{"compound": "gaseous bis(ethylcyclopentadienyl)ruthenium (Ru(EtCp)2)", "system": "C atom (bonded to 2 H and 2 C; one of 2 alike), isolated gas-phase molecule", "method": "RPBE ΔSCF on r²SCAN+rVV10 geometries", "remark": "its lab check passed, but lacked some of these elements", "C 1s binding energy (referenced to the vacuum level, calibrated to one measured line) [eV]": 290.36, "ΔBE(C 1s) vs. gas-phase CH4 (reference C bonded to 4 H) [eV]": -0.48}
{"compound": "Ir", "space_group": "Fm-3m", "system": "under a constant hydrostatic tension of 2 GPa, in shear on (111) along [11-2], other stresses relaxed, stress and strain counted from the hydrostatic state", "method": "DFT (r2SCAN)", "relative change in shear-plane spacing at 1.4% shear strain [%]": 0.0, "relative change in shear-plane spacing at 3.5% shear strain [%]": 0.1, "relative change in shear-plane spacing at 7% shear strain [%]": 0.4, "relative change in shear-plane spacing at 10.5% shear strain [%]": 0.9}
{"compound": "pristine W(110)", "system": "Cl atom (in Cl4Ta; bonded to Ta, and to W of the surface; one of 3 alike) of reacted TaCl5 (split into Cl4Ta (on W) and Cl (on W)), θ = 0.88 nm⁻²", "method": "r²SCAN ΔSCF on r²SCAN+rVV10 geometries", "remark": "its lab check passed, but had no case like this; other products may be lower", "EB(Cl 2p3/2) (EF = 0, calibrated to one experimental line) [eV]": 198.94}
{"compound": "a Si dangling bond (backed by two N and one O) near the interface of Si4O5N2 on Si(001)", "system": "4.1 Å into the amorphous Si4O5N2 from interface 1, total charge 0, reaction: Si-H + HF → Si-F + H2", "method": "RPBE + transition-state theory with a kT/h prefactor", "remark": "one path at one site in one model; an end point may not be fully relaxed; more than one step, with one saddle converged; not checked against measurements", "order of magnitude, log10(k/s⁻¹), of the forward rate with zero-point vibrational energy correction at 125 °C": 1.2, "order of magnitude, log10(k/s⁻¹), of the forward rate with zero-point vibrational energy correction at 400 °C": 6.2}
{"compound": "amorphous In-Ga mixed oxide with a molar In-to-Ga ratio of 1:2", "system": "O atom (bonded to 1 In and 3 Ga; 2.47 Å from the defect) at an O vacancy (charge 0; the missing O was bonded to 1 In and 3 Ga; nearest metals In at 1.8 Å, Ga at 1.9 Å, Ga at 2.3 Å, Ga at 2.3 Å and Ga at 3.2 Å)", "method": "HSE06 on r²SCAN geometries", "remark": "such values missed their lab check; a learned potential made the glass", "electric quadrupole coupling constant C_Q of the O-17 nucleus [MHz]": 2.85}
{"compound": "AlP", "space_group": "F-43m", "system": "Zn on Al's site at the intrinsic stacking fault on (111), charge -1", "method": "r²SCAN (VASP)", "Q_Bader(Zn), site nearest the fault plane [e]": 0.6, "minimum Zn–P separation for the site nearest the fault plane [Å]": 2.375, "Zn off-site displacement (site nearest the fault plane) [Å]": 0.01, "Bader charge of Zn far from the fault [e]": 0.6, "distance from Zn to its nearest P neighbor in the bulk-like region far from the fault [Å]": 2.371, "off-center displacement of Zn far from the fault [Å]": 0.00}
{"compound": "α-cristobalite SiO2(101) at a surface fluorine density of 4.9 nm⁻²", "system": "ligand transfer F* + Hacac → acac* + HF, which hands acac to a top Si atom (originally bonded to 3 O and 1 F), surface area of 1.63 nm² per cell", "method": "transition-state theory on ωB97M-V//r²SCAN+rVV10", "remark": "r2SCAN+rVV10 missed its lab check on barriers; the products lie above the transition state", "log10 of the rate per empty site in s⁻¹ for gas-phase reactant at 1 Torr crossing the barrier at 150 °C": -8.4, "log10 of the rate per empty site in s⁻¹ for gas-phase reactant at 1 Torr crossing the barrier at 250 °C": -6.9, "log10 of the rate per empty site in s⁻¹ for gas-phase reactant at 1 Torr crossing the barrier at 350 °C": -5.8, "log10 k_ads→TS (s⁻¹) at 150 °C, adsorbed state as reactant": -2.0, "log10 k_ads→TS (s⁻¹) at 250 °C, adsorbed state as reactant": 0.6, "log10 k_ads→TS (s⁻¹) at 350 °C, adsorbed state as reactant": 2.4}
{"compound": "a shorted capacitor of tetragonal (P4mm) BaTiO3 (001) between Pt(001) electrodes", "system": "13 cation planes thick, ending in TiO2, fcc Pt strained to fit the film, abrupt single-domain model", "method": "PBEsol with a finer k-mesh on r²SCAN+rVV10 geometries", "remark": "the same calculation in HSE06 missed its lab check; carriers spilled into the film in r2SCAN+rVV10, so barriers and fields reflect a pinned band edge, not the interface", "electron barrier height for polarization directed away from the interface [eV]": 0.18, "electron barrier Φe at the interface with positive bound polarization charge [eV]": -0.23, "p-type SBH (polarization away from the interface) [eV]": 1.62, "hole Schottky barrier height with polarization pointing toward the interface [eV]": 2.03}
{"compound": "t-ZrO2 (101) slab in vacuum (P42/nmc, 5 cation layers)", "system": "each surface loses 4 O per 45 Å² cell and gains 2 F per O lost, hkl referred to a 3.6 × 3.6 × 5.2 Å cell", "method": "r²SCAN+rVV10", "remark": "the same calculation in HSE06 missed its lab check; it may have no barrier to the lower form; only metastable; the k-mesh can miss a band edge", "bulk-referenced ionization potential (average of the two surfaces) [eV]": 8.20}
{"compound": "c-[CCCCHCH(O)CH]* + O* → c-[CCCCCH(O)CH]* + OH* on Mo(110)", "method": "harmonic transition-state theory on optB88-vdW//rev-vdW-DF2", "remark": "the same calculation in rev-vdW-DF2 missed its lab check on barriers", "lg(kf/s⁻¹) at 200 °C, site-normalised, unit coverages": -4.7, "lg(kf/s⁻¹) at 300 °C, site-normalised, unit coverages": -1.6, "lg(kf/s⁻¹) at 400 °C, site-normalised, unit coverages": 0.6, "log10 of the site-normalized backward rate constant in s⁻¹ at unit coverages, 300 °C": 6.9}
{"compound": "4H-silicon carbide", "system": "Fe(i) center, 4H polytype, +2 charge state, defect concentration 1×10²⁰ cm⁻³, free-carrier scattering neglected, directionally averaged", "method": "HSE06 (partly with r²SCAN force constants) + T-matrix and Boltzmann transport", "remark": "the same calculation in r2SCAN missed its lab check on dopants that give free carriers; the defect's scattering is probably a little low", "300 K lattice thermal conductivity with phonon MFPs boundary-limited to 20 nm [W/(m K)]": 24.9, "300 K lattice thermal conductivity with phonon MFPs boundary-limited to 100 nm [W/(m K)]": 54.8, "300 K lattice thermal conductivity with phonon MFPs boundary-limited to 1000 nm [W/(m K)]": 111}
{"compound": "amorphous Ga-Zn mixed oxide with a molar Ga-to-Zn ratio of 1:1", "system": "Ga atom (bonded to 4 O; 3.88 Å from the defect) at an O vacancy (charge +2; the missing O was bonded to 2 Ga and 1 Zn; nearest metals Zn at 2.7 Å, Ga at 2.7 Å, Ga at 3.1 Å, Zn at 3.7 Å and Ga at 3.8 Å)", "method": "DFT (r2SCAN)", "remark": "such values missed their lab check; a learned potential made the glass; the sign means little, as η is near 1", "gallium-71 quadrupolar coupling C_Q [MHz]": -21.7, "electric-field-gradient (EFG) asymmetry η": 0.90}
{"compound": "clean RuAl(110) surface", "system": "surface Ru atom (bonded to H, 6 Al and 4 Ru, and to C of the adsorbate; 0.1 Å above the adsorbate-free surface's top heavy atom; one of 2 alike) beside intact adsorbed NiCp2, θ = 1.00 nm⁻²", "method": "r²SCAN on r²SCAN+rVV10 geometries", "remark": "partly dissociated, with a bond stretched by over 18%", "Bader effective charge of ruthenium in the ground state [e]": -1.65, "final-state partial charge on Ru from Bader analysis, including the charge of the core hole [e]": -1.51}
{"compound": "amorphous 5:1:6 indium-gallium-zinc oxide", "system": "Zn atom (bonded to 3 O; to 4 O without the defect; 3.64 Å from the defect) at interstitial H (charge -1; as H on metal; nearest metals Zn at 1.7 Å, In at 2.0 Å, In at 2.8 Å, In at 3.0 Å and Zn at 3.1 Å)", "method": "DFT (r2SCAN)", "remark": "such values missed their lab check; a learned potential made the glass; usually not the lowest form at this charge", "electric quadrupole interaction constant C_Q(⁶⁷Zn) [MHz]": 44.5, "electric-field-gradient (EFG) asymmetry η": 0.59}
{"compound": "CH3(ads) on Ru(10-11)", "system": "in-plane cell area 0.93 nm²", "method": "r²SCAN+rVV10//rev-vdW-DF2", "mean energy of adsorption per adsorbed species at 1.1 nm⁻² (more negative = stronger binding, zero = unbound) [eV]": -2.66, "mean energy of adsorption per adsorbed species at 3.2 nm⁻² (more negative = stronger binding, zero = unbound) [eV]": -2.63, "mean energy of adsorption per adsorbed species at 5.4 nm⁻² (more negative = stronger binding, zero = unbound) [eV]": -2.43, "mean energy of adsorption per adsorbed species at 7.6 nm⁻² (more negative = stronger binding, zero = unbound) [eV]": -2.25, "mean energy of adsorption per adsorbed species at 8.6 nm⁻² (more negative = stronger binding, zero = unbound) [eV]": -2.14, "mean energy of adsorption per adsorbed species at 9.7 nm⁻² (more negative = stronger binding, zero = unbound) [eV]": -2.07}
{"compound": "gaseous MoOCl⁻", "system": "triplet, anion of: chlorooxomolybdenum", "method": "r²SCAN-D4//ωB97X-D3(BJ)", "remark": "the singlet is spin-contaminated, so the true gap is probably about twice this; a ground state's spin is unsure", "singlet–triplet electronic energy gap (ES − ET) [eV]": 0.16}
{"compound": "reaction Rh(EtCp)(cod)* + O* → Rh(cyclo[CH2CH2CHCHCH2CHCHCH])(EtCp)* + OH* on Rh(111)", "system": "cod: 1,5-cyclooctadiene", "method": "optB88-vdW//rev-vdW-DF2", "remark": "this method puts whole depositions too far uphill", "reaction energy at infinite separation of the adsorbed species [eV]": -1.33}
{"compound": "a free-standing (010) film of 6 cation layers cut from monoclinic (P21/c) HfO2", "system": "2×1 cell, bare", "method": "r²SCAN+rVV10", "remark": "not checked against measurements", "cation interlayer distance d_1,2, counted from the surface and averaged over the two sides of the slab [Å]": 2.380, "cation interlayer distance d_2,3, counted from the surface and averaged over the two sides of the slab [Å]": 2.642, "cation interlayer distance d_3,4, counted from the surface and averaged over the two sides of the slab [Å]": 2.571}
{"compound": "2×1 reconstruction of Si(100) with one OH and one H coadsorbed on each dimer and OH at the same end of every dimer in a row", "system": "inhibitor layer of butanethiol (bound by BuSH + OH* → C4H9S* + H2O), A = 1.18 nm² per cell", "method": "optB88-vdW//r²SCAN+rVV10", "remark": "r2SCAN+rVV10 missed its lab check on layers' densities and losses; this layer may not form", "saturation coverage, until sites run out or further molecules gain over 0.5 eV less than the first [molecules per nm²]": 3.4}
{"compound": "gas-phase dissociative ionization e⁻ + IrCp(CO)(SMe2) → IrCp(CO) + Me2S⁺ + 2 e⁻", "method": "B2GP-PLYP-D3(BJ)//ωB97X-D3(BJ)", "remark": "not checked against measurements; a ground state's spin is unsure", "thermodynamic energy threshold E_thr at 0 K [eV]": 11.01}
{"compound": "isolated Zr⁰–Rh⁰ atom pair", "system": "lowest electronic state found, relative to the separated-atom limit", "method": "scalar-relativistic PBE0", "remark": "not checked against measurements", "interatomic potential at 0.3 Å [eV]": 10682.8, "interatomic potential at 0.35 Å [eV]": 7283.2, "interatomic potential at 0.4 Å [eV]": 5142.4, "interatomic potential at 0.45 Å [eV]": 3608.9, "interatomic potential at 0.5 Å [eV]": 2607.2, "interatomic potential at 0.6 Å [eV]": 1473.3}
{"compound": "gas-phase reaction TiCl3(OSiH3) → TiCl2(OSiH3) + Cl", "method": "ωB97M-V//PBE0-D3(BJ)", "BDE at 298 K [kJ mol⁻¹]": 366.3, "Gibbs free energy change of the reaction at 298 K and 1 bar [kJ mol⁻¹]": 319, "Gibbs free energy change of the reaction at 500 K and 1 bar [kJ mol⁻¹]": 287, "Gibbs free energy change of the reaction at 700 K and 1 bar [kJ mol⁻¹]": 255}
{"compound": "a-Si3N4 with 4.3 NH2/nm² and 4.3 NH/nm²", "system": "tetraisopropoxohafnium adsorbed on a full inhibitor layer of acetylacetone (enol) (bound by Hacac + NH2* → C5H7O2* + NH3; 3.4 per nm²), 10 Pa gas pressure, 1.16 nm² cell", "method": "transition-state theory on r²SCAN+rVV10", "remark": "not checked against measurements; crowded by its periodic images; one patch of a glass that a learned potential made; the slab has a lower form; with estimated vibrations", "log₁₀ of the equilibrium fractional surface coverage of the undissociated molecule at 250 °C, reactions excluded": -5.5}
{"compound": "abstraction TiF4(g) + CH3(g) → TiF3(g) + CH3F(g)", "method": "PBE0-D3(BJ)//ωB97X-D3(BJ)", "remark": "the same calculation in ωB97M-V missed its lab check on transition metals' reaction enthalpies", "reaction enthalpy ΔHr (298 K) [kJ mol⁻¹]": 84.4}
{"compound": "a-SiBCN containing 8 at.% H (Si28B24N54C8H10 cell)", "system": "reaction B-N + HF → B-F + H-N of one molecule with one B-N bond, cleaving one typical 1.51 Å bond, attacked B center with 2 N and 1 C ligands, leaving N linked to 1 B and 2 Si, angles to the bond at the leaving atom 124° and 140°", "method": "PBE0-D3(BJ) on r²SCAN+rVV10 geometries", "remark": "barely checked against measurements; the glass is a bond-switching model; this glass's gap and easiest reactions may be those of defects; probably about 0.2 eV too low, to judge by coupled cluster on molecules; the attacked bond doesn't fully break", "ETS (vs. free gas + empty glass) [eV]": 0.81, "Ea (from the molecule's lowest state next to the bond) [eV]": 0.46}
{"compound": "one Mg atom incorporated in the a-SiC:H network with 42% H", "system": "EF = E_CBM − Eg/2", "method": "PBEsol on r²SCAN geometries", "remark": "not checked against measurements; the glass is a bond-switching model; no lower charge was tried", "charge state with the lowest formation energy [e]": 0.00}
{"compound": "wurtzite AlN with Mg on 12.5% of the cation sites and Zr on 12.5% of the cation sites, with the dopants filling whole columns along c", "system": "stress-free, Al36Mg6Zr6N48 cell", "method": "r²SCAN+rVV10", "mean in-plane Born effective charge of N (plane normal to c) [e]": -2.65, "mean c-axis Born effective charge of N [e]": -2.82}
{"compound": "surface obtained by adsorbing 14.4 HF per nm² on bare a-Al2O3", "system": "surface area of 1.11 nm² per cell", "method": "r²SCAN+rVV10", "remark": "a rebuilt layer, which a real surface needn't reach; one patch of a glass that a learned potential made; the slab may be too thin", "VBM of the upper half of the slab vs. vacuum [eV]": -7.36, "LUMO energy of the top half of the slab with respect to the vacuum level [eV]": -1.89}
{"compound": "gas-phase dissociation HfH(NMe2)2⁻ → HfH(NMe2)⁻ + NMe2", "method": "ωB97M-V//ωB97X-D3(BJ)", "remark": "not checked against measurements", "dissociation energy at 0 K [eV]": 3.84}
{"compound": "gas-phase reaction Mo(MeCp)(CO)2(NO) + C6H5OH → Mo(OC6H5)(CO)2(NO) + MeCpH", "system": "second reactant: a molecular model of a phenolic hydroxyl; surface modeled: an oxidised carbon mask, or a resist; MeCpH: 1-methylcyclopentadiene", "method": "ωB97M-V//ωB97X-D3(BJ)", "remark": "not checked against measurements; the saddle lies below the separated products", "activation enthalpy at 298 K relative to the separated reactants on the singlet surface [kJ mol⁻¹]": 120.9}
{"compound": "gaseous GeH2", "system": "name: germylene", "method": "binary-encounter-Bethe (BEB) theory on Hartree-Fock orbitals with an ωB97M-V threshold", "remark": "not checked against measurements", "electron energy at the peak of the ionisation cross section [eV]": 51}
{"compound": "amorphous In-Ga-Zn oxide (In:Ga:Zn = 4:2:3)", "system": "O atom (bonded to 1 In and 2 Zn at 1.86 to 2.06 Å), defect-free, quenched sample 3", "method": "LAK on r²SCAN geometries", "remark": "such values missed their lab check; a learned potential made the glass; the sign means little, as η is near 1", "electric quadrupole coupling constant C_Q of the O-17 nucleus [MHz]": -3.21}